According to DD-PBE0 on HSE06 geometries, the complex formed by a substitutional Ca impurity at the Al site and a substitutional Ti impurity at the Al site in 2H-aluminum nitride (charge -1, spin 1/2, about Cs symmetry, nucleus: Ti with 4 N at 1.90 to 2.05 Å, part of the defect and with the most spin) (remark: transition-metal guests' couplings missed their lab check; the orbital term is left out, and may be large) has an axial ⁴⁷Ti hyperfine coupling b (A∥ = a + 2b) of 15.8 MHz.
At the r2SCAN on HSE06 geometries level, the complex formed by a substitutional Ti impurity at the Hf site and a vacant O site in HfO2 (hafnium oxide) [Pca21, No. 29] (charge -1, spin 1/2, on the O site with 4 Hf at a mean 2.18 Å, about C1 symmetry, nucleus: Ti with 6 O at 1.99 to 2.56 Å, part of the defect and with the most spin) (remark: transition-metal guests' couplings missed their lab check; the electron may be partly the host's own; the orbital term is left out, and may be large; in a test radical the isotropic part was over 25% off the all-electron value) shows an axial ⁴⁷Ti hyperfine coupling b (A∥ = a + 2b) of 13.3 MHz.
At the PBEsol on HSE06 geometries level, a substitutional Tc impurity at the Ti site in rutile titanium dioxide (charge -2, spin 3/2, about Cs symmetry, nucleus: Ti with 6 O at 2.00 to 2.03 Å, 3.58 Å from the atom with the most spin) (remark: hardly checked against measurements for such a metal; this charge is never the stable one; the orbital term is left out, and may be large) shows an axial ⁴⁷Ti hyperfine coupling b (A∥ = a + 2b) of 2.14 MHz.
At the DD-PBE0 on HSE06 geometries level, F on O's site next to Ti on Ga's site in beta-Ga2O3 [C2/m] (charge +1, spin 1/2, on the O site with 3 Ga at a mean 1.91 Å and the Ga site with 6 O at a mean 2.00 Å, about C1 symmetry, nucleus: Ti with 5 O at 1.95 to 2.14 Å and 1 F at 2.14 Å, part of the defect and with the most spin) (remark: transition-metal guests' couplings missed their lab check; the orbital term is left out, and may be large) shows an axial ⁴⁷Ti hyperfine coupling b (A∥ = a + 2b) of 17.9 MHz.
At the PBEsol on HSE06 geometries level, the complex formed by a substitutional N impurity at the O site and a substitutional Ti impurity at the Zr site in baddeleyite (zirconia) (charge 0, spin 1/2, on the O site with 3 Zr at a mean 2.09 Å, about C1 symmetry, nucleus: Ti with 6 O at 1.86 to 2.35 Å and 1 N at 1.96 Å, part of the defect, 1.96 Å from the atom with the most spin) (remark: transition-metal guests' couplings missed their lab check; this charge is never the stable one; the orbital term is left out, and may be large) shows an axial ⁴⁷Ti hyperfine coupling b (A∥ = a + 2b) of -0.36 MHz.
According to PBEsol on HSE06 geometries, the complex formed by a substitutional P impurity at the Si site and a substitutional Ti impurity at the Hf site in zircon-type hafnium silicate (charge -3, spin 1, about C1 symmetry, nucleus: Ti with 7 O at 2.10 to 2.44 Å, part of the defect and with the most spin) (remark: transition-metal guests' couplings missed their lab check; the orbital term is left out, and may be large) has an axial ⁴⁷Ti hyperfine coupling b (A∥ = a + 2b) of -4.93 MHz.
At the HSE06 hybrid DFT level, interstitial Ti in diamond-cubic germanium [Fd-3m, No. 227] (at the measured lattice, charge +2, spin 1, about C3v symmetry, nucleus: Ti with 10 Ge at 2.57 to 2.93 Å, part of the defect and with the most spin) (remark: transition-metal guests' couplings missed their lab check; the orbital term is left out, and may be large) shows an axial ⁴⁷Ti hyperfine coupling b (A∥ = a + 2b) of 2.80 MHz.